| Formula | Symmetry | Case | Theory | Result |
|---|---|---|---|---|
| IrInSn | F-43m | 119Sn Mössbauer spectrum | r²SCAN | δ(Sn) relative to CaSnO3 or SnO2 1.61 mm/s; nuclear quadrupole splitting of Sn 0.00 mm/s |
| Ag3Sn2Si3P6 | I-43m | 119Sn Mössbauer spectrum | r²SCAN | δ(Sn) relative to CaSnO3 or SnO2 2.50 mm/s; nuclear quadrupole splitting of Sn 1.12 mm/s; principal EFG component V_zz at the Sn site -13.5 ×10²¹ V/m²; Sn-site field-gradient asymmetry parameter 0.00 |
| Cu2MnSnTe4 (copper manganese tin telluride) | I-42m | 119Sn Mössbauer spectrum | r2SCAN+rVV10 | δ(Sn) relative to CaSnO3 or SnO2 2.10 mm/s; nuclear quadrupole splitting of Sn 0.04 mm/s; principal EFG component V_zz at the Sn site -0.47 ×10²¹ V/m²; Sn-site field-gradient asymmetry parameter 0.35 |
| NH4ZrSnF7 | Pmna | 119Sn Mössbauer spectrum | r²SCAN | δ(Sn) relative to CaSnO3 or SnO2 3.63 mm/s; nuclear quadrupole splitting of Sn 1.73 mm/s; principal EFG component V_zz at the Sn site -20.7 ×10²¹ V/m²; Sn-site field-gradient asymmetry parameter 0.19 |
| K2NaSnAs2 (potassium sodium tin arsenide) | Ibam | 119Sn Mössbauer spectrum | r2SCAN+rVV10 | δ(Sn) relative to CaSnO3 or SnO2 2.68 mm/s; nuclear quadrupole splitting of Sn -0.12 mm/s; principal EFG component V_zz at the Sn site 1.44 ×10²¹ V/m²; Sn-site field-gradient asymmetry parameter 0.47 |
| AuSnGeAs | R3m | 119Sn Mössbauer spectrum | r2SCAN+rVV10 | δ(Sn) relative to CaSnO3 or SnO2 2.48 mm/s; nuclear quadrupole splitting of Sn -0.31 mm/s; principal EFG component V_zz at the Sn site 3.69 ×10²¹ V/m²; Sn-site field-gradient asymmetry parameter 0.00 |
| HfSnCl6 (hafnium tin chloride) | P-31c | 119Sn Mössbauer spectrum | r2SCAN+rVV10 | δ(Sn) relative to CaSnO3 or SnO2 4.31 mm/s; nuclear quadrupole splitting of Sn -0.21 mm/s; principal EFG component V_zz at the Sn site 2.55 ×10²¹ V/m²; Sn-site field-gradient asymmetry parameter 0.00 |
| Na2SrSnS4 (sodium strontium tin sulfide) | R3c | 119Sn Mössbauer spectrum | r²SCAN | δ(Sn) relative to CaSnO3 or SnO2 1.24 mm/s; nuclear quadrupole splitting of Sn 0.44 mm/s; principal EFG component V_zz at the Sn site 4.58 ×10²¹ V/m²; Sn-site field-gradient asymmetry parameter 0.98 |